{"formula": "orthorhombic Mg3TeSe2", "sg": "#71", "xc": "r2SCAN+rVV10", "density [g/cm³]": 4.47, "energy above competing phases [meV/atom]": 42, "cohesive energy [eV/atom]": 3.51}